Calculations on a free-standing (011) film of 12 cation layers cut from non-polar orthorhombic (Pbcn) ZrO2 (indexed on a 5.0 × 5.6 × 5.2 Å cell, bare) with r2SCAN on r2SCAN+rVV10 geometries (remark: not checked against measurements; the Pbcn crystal isn't quite a minimum; it may have no barrier to the lower form; only metastable) yield a surface energy (mean of both faces) of 1.70 J/m2.
Calculations on a Hf atom (in ClHf; bonded to Cl, and to 4 O of the surface) of the adsorbed product of the step O-H* + (O)2HfCl2* → (O)3HfCl* + HCl (earlier: HfCl4 binds at O-H and loses Cl as HCl, then the grafted group loses Cl as HCl to another O-H) on hydroxylated (001) surface of monoclinic HfO<sub>2</sub> with 7.6 bridging OH groups per nm² (surface coverage 0.95 nm⁻²) with PBEsol ΔSCF on r2SCAN+rVV10 geometries (remark: its lab check passed, but had no case like this; the product may have lower forms; less sure for a transition metal in a compound) yield a core-level Hf 4f7/2 binding-energy shift (relative to the substrate's own line) of -0.29 eV.
With LAK on r2SCAN geometries, we obtain for an O atom (bonded to 1 In and 2 Ga; 3.40 Å from the defect) at an O vacancy (charge 0; the missing O was bonded to 1 In and 2 Ga; nearest metals In at 1.2 Å, Ga at 1.6 Å, Ga at 3.2 Å, Ga at 3.3 Å and Ga at 3.4 Å) in amorphous In-Ga-Zn oxide (In:Ga:Zn = 1:4:1) (remark: such values missed their lab check; a learned potential made the glass; includes a lasting rearrangement of the glass; the sign means little, as η is near 1) a quadrupole coupling C_Q of ¹⁷O of -3.86 MHz.
Calculations on an O atom (bonded to 3 In at 2.01 to 2.11 Å) in amorphous In-Ga oxide (In:Ga = 3:1) (defect-free, quenched sample 7) with LAK on r2SCAN geometries (remark: such values missed their lab check; a learned potential made the glass) yield a quadrupole coupling C_Q of ¹⁷O of 5.20 MHz.
Calculations on thermal ALD of Rh on Rh(111) from [RhCl(CO)2]2, then CH3CH2I, then H2 (doses: 10 Pa for 2 s then 100 Pa for 10 s then 100 Pa for 10 s, with 5 s purges) with a mean-field microkinetic model on optB88-vdW//rev-vdW-DF2 (worse than guessing on published processes) (remark: this model missed its lab check; the model has no sink for the precursor's carbon, so any that stays limits growth; unlimited, CVD-like growth from an endless supply of gas) yield a net Rh growth per cycle (400 °C) of 170 atoms/nm².
With r2SCAN+rVV10, we obtain for the reaction Ta-N-H* + AlMe3 → Ta-N-AlMe2* + CH4 (next cycle's ligand exchange; following N-H* + TaCl5 → N-TaCl4* + HCl and then N-TaCl4* + NH3 → N-TaCl3(NH2)* + HCl and then N-TaCl3(NH2)* + NH3 → N-TaCl2(NH2)2* + HCl and then N-TaCl2(NH2)2* + NH3 → N-TaCl(NH2)3* + HCl and then N-TaCl(NH2)3* + NH3 → N-Ta(NH2)4* + HCl; the grafted Ta is bonded to one NH of the surface) on β-Si<sub>3</sub>N<sub>4</sub>(0001) surface with 6.0 NH<sub>2</sub>/nm² and 6.0 NH/nm² (computational cell spanning 1.50 nm^2) a highest occupied level of the slab (before the step, relative to vacuum) of -4.36 eV, a lowest unoccupied level of the slab (before the step, relative to vacuum) of -0.98 eV, a highest occupied level of the slab (after the step, with any gaseous product gone, relative to vacuum) of -5.19 eV and a lowest unoccupied level of the slab (after the step, with any gaseous product gone, relative to vacuum) of -1.91 eV.
Calculations on a nearest-neighbor B<sub>C</sub>–Si<sub>C</sub> pair in 4H-CSi in P6<sub>3</sub>mc (4H polytype, charge 0, spin 1/2, on the quasi-cubic site of C and the quasi-cubic site of C, about C1 symmetry, nucleus: B with 4 Si at 1.92 to 1.98 Å, part of the defect and with the most spin) with DD-PBE0 on HSE06 geometries yield an isotropic ¹¹B hyperfine coupling a of 19.0 MHz, an axial ¹¹B hyperfine coupling b (A∥ = a + 2b) of 15.5 MHz, a quadrupole coupling eQVzz/h of ¹¹B of 1.36 MHz and a net spin on the atom (in its Voronoi cell) of 0.219 electrons.
With HSE06, we obtain for Mn<sub>Hf</sub> in hafnon (HfO<sub>4</sub>Si) (charge +1, spin 2, about Cs symmetry, nucleus: Hf with 8 O at 2.06 to 2.38 Å, 3.9 Å from the atom with the most spin) (remark: the ground state is unsure) a net spin on the atom (in its Voronoi cell) of -0.009 electrons, a net p spin on the atom (in its PAW sphere) of -0.001 electrons and a net d spin on the atom (in its PAW sphere) of -0.009 electrons.
With PBEsol on HSE06 geometries, we obtain for a nearest-neighbor Pt<sub>Si</sub>–Sb<sub>Si</sub> pair in Si-I (charge 0, spin 1/2, about Cs symmetry, nucleus: Si with 1 Pt at 2.30 Å and 3 Si at 2.32 to 2.41 Å, 2.3 Å from the atom with the most spin, mean of 2 alike) (remark: rough, as it's sensitive to the k-mesh; the isotropic part lacks core polarization) an isotropic ²⁹Si hyperfine coupling a of -7.54 MHz and an axial ²⁹Si hyperfine coupling b (A∥ = a + 2b) of -3.64 MHz.
With r2SCAN+rVV10//rev-vdW-DF2, we obtain for the reaction dmbd* → CH3C(CH)C(CH2)CH3* + H* on Al/Ru-terminated RuAl(110) (dmbd: 2,3-dimethylbutadiene) (remark: the same calculation in rev-vdW-DF2 missed its lab check; the slab's lower magnetic state isn't used) an activation barrier from the adsorbed reactant of 0.27 eV and an energy of the transition state relative to the gas-phase reactant of -2.18 eV.
With rev-vdW-DF2, we obtain for an ordered monolayer of the thiol C10H5F17S (R-SH → RS* + ½ H2, R = 1H,1H,2H,2H-perfluorodecyl) on bare WC(0001), ending in W (coverage 3.42 molecules nm⁻², 1 per surface cell) a number of gauche bonds in the tails of 1 per cell, a mean number of bonds to the surface of 3 per molecule and a mean bond length from the molecule's S to the surface's W of 2.50 Å.
With rev-vdW-DF2, we obtain for O<sub>2</sub> adsorbed on the Ru(0001) surface precovered with 5.9 × 10^14 Cl atoms/cm² (periodic surface cell of 1.02 square nanometres) (remark: this method missed its lab check on clean surfaces) an adsorption energy (negative if bound) of -1.80 eV.
With HSE06, we obtain for a Ga dangling bond (backed by two As and one O) near the interface of Al2O3 on Ga-terminated GaAs(001) (0.8 Å into the GaAs from interface 1, the upper cation-terminated (001) face of GaAs against Al2O3, total charge 0, reaction: among the atoms of Ga-H + HF, a step that breaks Ga-H, Al-O, Al-O, O-Al and F-H and forms Ga-O, O-Al, O-Al, Al-F, Al-F, Al-O, Al-O and H-H) (remark: one path at one site in one model; a more direct path may be much lower; a doubtful saddle; no saddle lies above both ends; not checked against measurements) an energy of the transition state relative to the neutral passivated site alone and HF in the gas of 0.94 eV.
With HSE06-D3(BJ)//r2SCAN+rVV10, we obtain for the reaction O-SiH2I* + N2O → O-SiHI(OH)* + N2 (oxidant's insertion; following O-H* + SiH2I2 → O-SiH2I* + HI; the grafted Si is bonded to one O of the surface) on (101) surface of α-cristobalite SiO<sub>2</sub> with 4.9 Q³ silanols per nm² (computational cell spanning 1.63 nm^2) (remark: not checked against measurements) an activation barrier (from the adsorbed state) of 2.04 eV, a transition-state energy (relative to the separated reactants) of 1.74 eV, a reverse barrier (from the adsorbed products) of 6.09 eV and an overall barrier (largest rise from any state to a later one, desorption included) of 2.04 eV.
Calculations on the reaction H2O2* → OOH* + H* on Mo(110) precovered with 12.5 CO per nm² (1.12 nm² cell) with harmonic transition-state theory on RPBE//rev-vdW-DF2 (remark: the barrier may be far too high, as the path may not begin at the reactant's lowest pose; any barrier to entering the layer is left out; only an estimate, as no saddle converged; may be too fast, as any rise to the separated fragments isn't counted; a reactant or product has no intact minimum) yield a log10 of the reaction probability per collision from the gas (300 °C, if the layer doesn't block it) of -17.5.
Calculations on the band of the Ga-O stretch of O bonded to two Ga and In (one mode per cell) at the reacting site before the step O-GaMe2* + H2O → O-GaMe(OH)* + CH4 (earlier: GaMe3 binds at O-H and loses Me as CH4) on amorphous InGaZnO4 with 6.9 OH per nm² (1.2 nm² cell) with rev-vdW-DF2 (remark: such values missed their lab check in r2SCAN+rVV10; one small patch, and a learned potential made the glass) yield a harmonic wavenumber of 540 cm-1.
With rev-vdW-DF2 with spin-orbit coupling, we obtain for a 6-layer WSe<sub>2</sub> multilayer stacked AbA BcB CaC AbA CaC AbA from the bottom up (stacking listed bottom to top, anions in uppercase) (remark: not checked against measurements) a valence band maximum relative to the vacuum above (at Γ) of -5.059 eV, a share of the valence band maximum on layer 1 from the bottom of 0.00 %, a share of the valence band maximum on layer 2 from the bottom of 5 %, a share of the valence band maximum on layer 3 from the bottom of 23 %, a share of the valence band maximum on layer 4 from the bottom of 41 % and a share of the valence band maximum on layer 5 from the bottom of 26 %.
With HSE06, we obtain for Fe<sub>i</sub> in C-type Dy<sub>2</sub>O<sub>3</sub> (remark: a lower state may be missing; this method missed its lab check on levels) an emission width at 300 K (hole capture at charge +1) of 0.64 eV.
With r2SCAN, we obtain for a free-standing 3.11 nm thick (110) film of CuAl2 in I4/mcm (29 atomic layers, both faces Al-terminated and cut 1.35 Å above the next Al layer, with 4.9 O atoms/nm² adsorbed in an ordered layer on the top face) a density of states at the Fermi level (per atom of the conductor) of 0.318 states/(eV atom).
With r2SCAN+rVV10, we obtain for a ferroelectric o-phase (Pca21) Hf<sub>0.5</sub>Zr<sub>0.5</sub>O<sub>2</sub> (001) layer between two grounded W (110) contacts (8 cation planes thick, ordered alloy, bcc W strained to fit the film, single domain, polarization counted from cubic fluorite, with Sn in place of all the outermost cations at its top interface) (remark: not checked against measurements; an interface reacted; such voltages were far off in lab checks, mostly with the wrong sign) a built-in voltage (top electron barrier minus bottom, at zero displacement field) of 0.38 V.
With LAK on r2SCAN geometries, we obtain for Pmc2₁ MgZnO<sub>2</sub> with an Nb-for-Mg substitution level of 3.12% (6.6×10²⁰ cm⁻³) (ordered alloy, neutral dopants in a periodic supercell, undoped r2SCAN lattice parameters, without SOC) (remark: not checked against measurements) a mean energy of the minority-spin Nb d level in the conduction band (above the valence band edge) of 5.64 eV, a bottom of the minority-spin Nb d level in the conduction band (above the valence band edge) of 5.36 eV, a top of the minority-spin Nb d level in the conduction band (above the valence band edge) of 6.03 eV, a filling of the minority-spin Nb d level in the conduction band of 0.0 % and a share on Nb of the minority-spin Nb d level in the conduction band of 57 %.
Calculations on the {100}-microfaceted close-packed step (A step) on the (111) surface of CoSi<sub>2</sub> (structure fluorite, unreconstructed, step height 1 layer) with r2SCAN+rVV10 on rescaled PBEsol geometries (remark: not checked against measurements; not resolved from the numerical error) yield a step-step repulsion coefficient A (in an energy per length of A/w² for terraces of width w) of 677 meV Å.
With r2SCAN ΔSCF on r2SCAN+rVV10 geometries, we obtain for a Cl atom (bonded to Hf, and to Zn of the surface; one of 3 alike) of intact adsorbed HfCl4 on ZnO(0001) (wurtzite, hydroxylated, 5.6 bridging OH/nm²) (surface coverage 0.92 nm⁻²) (remark: not checked against measurements; the slab has an unscreened polarization field; a bond of the surface opens) a core-level Cl 2p3/2 binding-energy shift (relative to Cl bonded to Hf in gaseous HfCl4) of -3.69 eV, an initial-state part of the Cl 2p3/2 shift (relative to Cl bonded to Hf in gaseous HfCl4) of -2.33 eV and a final-state (screening) part of the Cl 2p3/2 shift (relative to Cl bonded to Hf in gaseous HfCl4) of -1.36 eV.
With r2SCAN+rVV10//rev-vdW-DF2, we obtain for CH<sub>3</sub>NC(CH<sub>3</sub>)N* → CH<sub>3</sub>NC(CH<sub>2</sub>)N* + H* on the Al-terminated NiAl(100) surface (remark: not checked against measurements) a reaction energy (each species adsorbed separately) of -0.60 eV.